Calculated properties

## reaction Ru(CF3C(O)CC(CF3)O)(hfac)(CO)2* → Ru(hfac)(CO)2* + CF3C(O)CC(CF3)O* on Ru(0001), hfac: hexafluoroacetylacetonate
harmonic transition-state theory on r2SCAN+rVV10//rev-vdW-DF2 results
remark: the same calculation in rev-vdW-DF2 missed its lab check on barriers; close to its periodic image, so may depend on the cell's size
log10(k_1/s⁻¹), forward step, T = 200 °C: 2.7
log10(k_1/s⁻¹), forward step, T = 300 °C: 4.4
log10(k_1/s⁻¹), forward step, T = 400 °C: 5.7
log10 of the reverse rate constant in s⁻¹ at 300 °C, per site at unit coverages: -1.7

## the reaction cyclo[C(CHC)CHCHCHCHCH]* → cyclo[C(CC)CHCHCHCHCH]* + H* on Mo(111)
harmonic transition-state theory on optB88-vdW//rev-vdW-DF2 results
remark: the same calculation in rev-vdW-DF2 missed its lab check on barriers
log10(k_1/s⁻¹), forward step, T = 200 °C: 4.2
log10(k_1/s⁻¹), forward step, T = 300 °C: 5.8
log10(k_1/s⁻¹), forward step, T = 400 °C: 7.0
log10 of the reverse rate constant in s⁻¹ at 300 °C, per site at unit coverages: 3.9

## CH₃CH₂OH* dissociation to CH₃CH₂O* + H* at the (111) surface of rhodium
harmonic transition-state theory on r2SCAN+rVV10//rev-vdW-DF2 results
remark: the same calculation in rev-vdW-DF2 missed its lab check on barriers; the slab's lower magnetic state isn't used
log10(k_1/s⁻¹), forward step, T = 200 °C: 6.0
log10(k_1/s⁻¹), forward step, T = 300 °C: 7.2
log10(k_1/s⁻¹), forward step, T = 400 °C: 8.0
log10 of the reverse rate constant in s⁻¹ at 300 °C, per site at unit coverages: 3.8
log10 of the fraction of gas-phase collisions with the surface that lead to reaction at 300 °C: -1.2

## the reaction H2* → 2 H* on Si-terminated tetragonal MoSi2(112) precovered with 14.5 O per nm², 1.24 nm² cell
harmonic transition-state theory on rev-vdW-DF2 results
remark: this method missed its lab check on clean surfaces' barriers; the surface itself rearranges; the layer has a lower arrangement that the search missed; may include a further rebuilding of the surface
log10(k_1/s⁻¹), forward step, T = 200 °C: 0.0
log10(k_1/s⁻¹), forward step, T = 300 °C: 1.9
log10(k_1/s⁻¹), forward step, T = 400 °C: 3.2
log10 of the reverse rate constant in s⁻¹ at 300 °C, per site at unit coverages: -4.5

## splitting of Al(CH₃)₃* into Al(CH₃)₂* and CH₃* on the aluminum-terminated (001) face of theta-CuAl₂ already bearing 1.6 acetylacetonate groups per square nanometer, 1.83 nm² cell, acac: acetylacetonate
harmonic transition-state theory on RPBE//rev-vdW-DF2 results
remark: the surface itself rearranges; may be too fast, as any rise to the separated fragments isn't counted
log10(k_1/s⁻¹), forward step, T = 200 °C: 8.0
log10(k_1/s⁻¹), forward step, T = 300 °C: 8.7
log10(k_1/s⁻¹), forward step, T = 400 °C: 9.2

## CH₃CHCH₂(ads) → CH₃CHCH(ads) + H(ads) on ε-TaN(101̄1) (N termination)
harmonic transition-state theory on rev-vdW-DF2 results
remark: this method missed its lab check on barriers
log10(k_1/s⁻¹), forward step, T = 200 °C: 6.2
log10(k_1/s⁻¹), forward step, T = 300 °C: 7.5
log10(k_1/s⁻¹), forward step, T = 400 °C: 8.5
log10 of the reverse rate constant in s⁻¹ at 300 °C, per site at unit coverages: 2.2
log10 of the fraction of gas-phase collisions with the surface that lead to reaction at 300 °C: 0.0

## elementary step CH₃Cl* + * → CH₃* + Cl* on C54-TiSi₂(111) with Si termination
harmonic transition-state theory on r2SCAN+rVV10//rev-vdW-DF2 results
remark: the same calculation in rev-vdW-DF2 missed its lab check on barriers
log10(k_1/s⁻¹), forward step, T = 200 °C: 2.2
log10(k_1/s⁻¹), forward step, T = 300 °C: 4.1
log10(k_1/s⁻¹), forward step, T = 400 °C: 5.4
log10 of the reverse rate constant in s⁻¹ at 300 °C, per site at unit coverages: -7.7
log10 of the fraction of gas-phase collisions with the surface that lead to reaction at 300 °C: -8.4

## surface step MoCl₄* + SiI₃* → MoCl₃* + SiClI₃* on the silicon-terminated (110) face of Mo₃Si
harmonic transition-state theory on rev-vdW-DF2 results
remark: this method missed its lab check on barriers
log10 of the forward rate constant in s⁻¹ at 200 °C, per site at unit coverages: 0.8
log10 of the forward rate constant in s⁻¹ at 300 °C, per site at unit coverages: 2.9
log10 of the forward rate constant in s⁻¹ at 400 °C, per site at unit coverages: 4.4
log10 of the reverse rate constant in s⁻¹ at 300 °C, per site at unit coverages: 0.5

## *Hf(NH)I → *HfNI + *H on the Hf/N-terminated HfN(100) facet
harmonic transition-state theory on RPBE//rev-vdW-DF2 results
remark: the program warned about an electronic state; the barrier may be too low, as DFT didn't follow the whole path
log10(k_1/s⁻¹), forward step, T = 200 °C: 2.2
log10(k_1/s⁻¹), forward step, T = 300 °C: 4.1
log10(k_1/s⁻¹), forward step, T = 400 °C: 5.3
log10 of the reverse rate constant in s⁻¹ at 300 °C, per site at unit coverages: 6.1

## CFO* dissociation to CF* + O* at the (110) surface of tungsten
harmonic transition-state theory on optB88-vdW//rev-vdW-DF2 results
remark: the same calculation in rev-vdW-DF2 missed its lab check on barriers
log10(k_1/s⁻¹), forward step, T = 200 °C: 10.9
log10(k_1/s⁻¹), forward step, T = 300 °C: 11.3
log10(k_1/s⁻¹), forward step, T = 400 °C: 11.6
log10 of the reverse rate constant in s⁻¹ at 300 °C, per site at unit coverages: -4.2

## reaction Ti(CH3)(Cp)* → Ti(CH3)* + (Cp)* on Si-terminated TiSi(210) (axes b < c < a)
harmonic transition-state theory on r2SCAN+rVV10//rev-vdW-DF2 results
remark: the same calculation in rev-vdW-DF2 missed its lab check on barriers; the saddle has no imaginary mode on a rigid slab; DFT didn't follow the whole path
log10(k_1/s⁻¹), forward step, T = 200 °C: -6.6
log10(k_1/s⁻¹), forward step, T = 300 °C: -3.2
log10(k_1/s⁻¹), forward step, T = 400 °C: -0.8
log10 of the reverse rate constant in s⁻¹ at 300 °C, per site at unit coverages: 10.2

## decomposition of adsorbed Ir(CH₂CCH₂)(CO)₃ to adsorbed Ir(CO)₃ and adsorbed CH₂CCH₂ on the Ir(111) surface
harmonic transition-state theory on RPBE//rev-vdW-DF2 results
remark: a lower path, on which other bonds change too, may exist
log10(k_1/s⁻¹), forward step, T = 200 °C: 5.0
log10(k_1/s⁻¹), forward step, T = 300 °C: 6.4
log10(k_1/s⁻¹), forward step, T = 400 °C: 7.5
log10 of the reverse rate constant in s⁻¹ at 300 °C, per site at unit coverages: 2.0

## elementary step SiH₂CH₃* → CH₃* + SiH₂* on Si-terminated RhSi(011) in the MnP structure (b < a < c setting)
harmonic transition-state theory on optB88-vdW//rev-vdW-DF2 results
remark: the same calculation in rev-vdW-DF2 missed its lab check on barriers
log10(k_1/s⁻¹), forward step, T = 200 °C: 4.3
log10(k_1/s⁻¹), forward step, T = 300 °C: 5.8
log10(k_1/s⁻¹), forward step, T = 400 °C: 6.8
log10 of the reverse rate constant in s⁻¹ at 300 °C, per site at unit coverages: 3.9

## the reaction Al(CH3CH(CH2)CH3)* + H* → Al* + CH3CH(CH3)CH3* on Al/Co-terminated CoAl(110)
harmonic transition-state theory on r2SCAN+rVV10//rev-vdW-DF2 results
remark: the same calculation in rev-vdW-DF2 missed its lab check on barriers; the slab's lower magnetic state isn't used
log10 of the forward rate constant in s⁻¹ at 200 °C, per site at unit coverages: -8.1
log10 of the forward rate constant in s⁻¹ at 300 °C, per site at unit coverages: -4.4
log10 of the forward rate constant in s⁻¹ at 400 °C, per site at unit coverages: -1.8
log10 of the reverse rate constant in s⁻¹ at 300 °C, per site at unit coverages: 3.9

## the reaction NH3* + Br* → NH2* + HBr* on Mo/N-terminated β-Mo2N(001)
harmonic transition-state theory on optB88-vdW//rev-vdW-DF2 results
remark: the same calculation in rev-vdW-DF2 missed its lab check on barriers; the program warned about an electronic state
log10 of the forward rate constant in s⁻¹ at 200 °C, per site at unit coverages: -8.2
log10 of the forward rate constant in s⁻¹ at 300 °C, per site at unit coverages: -4.8
log10 of the forward rate constant in s⁻¹ at 400 °C, per site at unit coverages: -2.3

## TiF₄(ads) + AlH₂(ads) → AlH₂F(ads) + TiF₃(ads) on Al-terminated γ-TiAl(110)
harmonic transition-state theory on r2SCAN+rVV10//rev-vdW-DF2 results
remark: the same calculation in rev-vdW-DF2 missed its lab check on barriers; the slab's lower magnetic state isn't used
log10 of the forward rate constant in s⁻¹ at 200 °C, per site at unit coverages: 5.4
log10 of the forward rate constant in s⁻¹ at 300 °C, per site at unit coverages: 6.7
log10 of the forward rate constant in s⁻¹ at 400 °C, per site at unit coverages: 7.7

## reaction acac* → CH3C(O)CHC(CH2)O* + H* on Si-terminated CoSi2(111), acac: acetylacetonate
harmonic transition-state theory on optB88-vdW//rev-vdW-DF2 results
remark: the same calculation in rev-vdW-DF2 missed its lab check on barriers
log10(k_1/s⁻¹), forward step, T = 200 °C: 6.4
log10(k_1/s⁻¹), forward step, T = 300 °C: 7.3
log10(k_1/s⁻¹), forward step, T = 400 °C: 8.0
log10 of the reverse rate constant in s⁻¹ at 300 °C, per site at unit coverages: 5.5

## SiF2I2* ⟶ SiFI2* + F* at the Si-terminated (011) facet of PtSi (lattice constants b < a < c)
harmonic transition-state theory on RPBE//rev-vdW-DF2 results
remark: a lower path, on which other bonds change too, may exist; further bonds break past the saddle; the reactant is unbound in this method, so this means little
log10(k_1/s⁻¹), forward step, T = 200 °C: 4.7
log10(k_1/s⁻¹), forward step, T = 300 °C: 6.1
log10(k_1/s⁻¹), forward step, T = 400 °C: 7.1

## elementary step SiH₃SiH₂* → SiH₃* + SiH₂* on Si-terminated IrSi(011) (b < a < c setting)
harmonic transition-state theory on RPBE//rev-vdW-DF2 results
remark: an adsorbate has partly split; further bonds break past the saddle
log10(k_1/s⁻¹), forward step, T = 200 °C: 6.2
log10(k_1/s⁻¹), forward step, T = 300 °C: 7.4
log10(k_1/s⁻¹), forward step, T = 400 °C: 8.2

## reaction Ta(Cp)* + H* → Ta* + CpH* on Al-terminated Al3Ta(110)
harmonic transition-state theory on rev-vdW-DF2 results
remark: this method missed its lab check on barriers; only an estimate, as no saddle converged
log10 of the forward rate constant in s⁻¹ at 200 °C, per site at unit coverages: -17.0
log10 of the forward rate constant in s⁻¹ at 300 °C, per site at unit coverages: -11.5
log10 of the forward rate constant in s⁻¹ at 400 °C, per site at unit coverages: -7.6
log10 of the reverse rate constant in s⁻¹ at 300 °C, per site at unit coverages: 9.1

## reaction NbHCp2* → NbH(Cp)* + (Cp)* on Si-terminated NbSi2(10-12)
harmonic transition-state theory on optB88-vdW//rev-vdW-DF2 results
remark: the same calculation in rev-vdW-DF2 missed its lab check on barriers; the barrier may be far too high, as the path may not begin at the reactant's lowest pose; the saddle is mainly another motion than the bond's breaking
log10(k_1/s⁻¹), forward step, T = 200 °C: 0.0
log10(k_1/s⁻¹), forward step, T = 300 °C: 2.4
log10(k_1/s⁻¹), forward step, T = 400 °C: 4.0
log10 of the reverse rate constant in s⁻¹ at 300 °C, per site at unit coverages: -6.6

## the reaction PH* → H* + P* on Co/Si-terminated CoSi(100)
harmonic transition-state theory on optB88-vdW//rev-vdW-DF2 results
remark: the same calculation in rev-vdW-DF2 missed its lab check on barriers
log10(k_1/s⁻¹), forward step, T = 200 °C: 13.0
log10(k_1/s⁻¹), forward step, T = 300 °C: 13.1
log10(k_1/s⁻¹), forward step, T = 400 °C: 13.1
log10 of the reverse rate constant in s⁻¹ at 300 °C, per site at unit coverages: 12.4

## *CH₃C(CH₂)CH₂ → *CH₃C(CH)CH₂ + *H on the Al/Rh-terminated RhAl(110) facet
harmonic transition-state theory on rev-vdW-DF2 results
remark: this method missed its lab check on barriers
log10(k_1/s⁻¹), forward step, T = 200 °C: 5.4
log10(k_1/s⁻¹), forward step, T = 300 °C: 6.7
log10(k_1/s⁻¹), forward step, T = 400 °C: 7.7
log10 of the reverse rate constant in s⁻¹ at 300 °C, per site at unit coverages: 8.4

## the reaction CH3N* → CH3* + N* on Si-terminated NiSi2(111)
harmonic transition-state theory on optB88-vdW//rev-vdW-DF2 results
remark: the same calculation in rev-vdW-DF2 missed its lab check on barriers
log10(k_1/s⁻¹), forward step, T = 200 °C: -6.8
log10(k_1/s⁻¹), forward step, T = 300 °C: -3.2
log10(k_1/s⁻¹), forward step, T = 400 °C: -0.6
log10 of the reverse rate constant in s⁻¹ at 300 °C, per site at unit coverages: -6.2